First-principles data

Crystal  Space group  System  Method  Remark  Result
Ba2CBi  No. 5  -  r2SCAN+rVV10  -  net magnetization 0.0 μB per atom
half-Heusler ErNiSb  No. 216  -  r2SCAN+rVV10  -  D_calc 9.50 g/cm3; energy relative to competing phases -131 meV per atom
BaLaPd2  No. 59  -  r2SCAN+rVV10  -  volume per atom 28 Å3/atom
TeSeO4  No. 4  (102) face  r2SCAN+rVV10  -  surface formation energy 0.5 J/m^2
Cd2TiS4  I-42m  -  HSE06+D3  -  computed E_gap 2.5 eV
SrBePH  P3m1  -  HSE06 with spin-orbit coupling where it matters, at 300 K  -  HSE06 density-of-states hole mass m_dh 0.73 m0
Al6C3N2  No. 166  (0001) face  r2SCAN meta-GGA  on (0001), next to Al and C  energy barrier for dissociating gaseous H2 on the surface (r²SCAN) 0.83 eV; r2SCAN energy of H2 fragments coadsorbed on neighboring sites 0.35 eV; energy of the H2 dissociation transition state with the r2SCAN functional 0.83 eV
Ba10Au3I17  P21/m  (102) surface  r2SCAN+rVV10  -  surface formation energy 0.3 J/m^2
Mg35Mn4GeO40  Cm  -  r2SCAN+U  -  energy relative to competing phases 43 meV per atom
Li3Hf9N11  P2/m  (001) surface  r2SCAN meta-GGA  -  workfunction 2.6 eV
Th4Al3  I-43d  -  r2SCAN+rVV10  -  K_0 68 GPa
CaPt(CN)4  No. 87  -  r2SCAN+rVV10  -  D_calc 3.05 g/cm3; energy relative to competing phases 269 meV per atom; energy of cohesion 6.00 eV/atom